Computed values

crystal; space group; case; theory; remark; cleavage energy [J/m²]
alpha-SnO; P4/nmm; sheet, 2 layers; rev-vdW-DF2; -; 0.4
Mo3S5Se; Cm; sheet, 2 layers; PET-OMAD-S+D3(BJ) (machine-learned potential); -; 0.9
CdI2-type platinic oxide; -; two-dimensional (2D) nanosheet, 2-layer; vdW-DF-C09; -; 0.7
Mo2 Nb1 Re1 S8; Pm, #6; two-dimensional (2D) nanosheet, 2-layer; PET-MAD-S 1.6+D3(BJ) (machine-learned potential); -; 0.5
Ge2 S5 Sc2; P3̄m1, #164; two-dimensional (2D) nanosheet, 2-layer; rev-vdW-DF2; -; 0.3
2H-molybdenum(IV) telluride; P6₃/mmc, #194; two-dimensional (2D) nanosheet, 1 ML; r2SCAN+rVV10; -; 0.4
Mo1 Se10 Sn2 Ti2; C2, #5; two-dimensional (2D) nanosheet, 2-layer; rev-vdW-DF2; doubtful: the cells may differ in a second way, such as a distortion that only some of them made, so their differences needn't come from the stated change; 0.3
2H-WSSe; -; two-dimensional (2D) nanosheet, 4-layer; r2SCAN+D3(BJ); -; 0.6